Task: estimate the r2SCAN result for BaSi6ON8 (Imm2, orthorhombic).
Answer: slope of Eg(T) at T = 300 K -0.70 meV/K, zero-point renormalization of the band gap -473 meV, ΔEg at 300 K relative to the static-lattice gap -603 meV, thermal shift of the energy gap on going from 0 to 300 K -130 meV and directionally averaged high-frequency permittivity 4.00